Ca5Pd2Ag [I4/mcm] | DFT-r2SCAN | E_f: -0.49 eV per atom
Y₆IrAg₅ [Cmmm, No. 65] | DFT-r2SCAN | E_f: -0.43 eV per atom
NaCa₃PtO₆ [R3̄c, No. 167] | DFT-r2SCAN | E_f: -2.25 eV per atom
Nb₂FeSi₃ [P6₃/mmc, No. 194] | DFT-r2SCAN | E_f: -0.53 eV per atom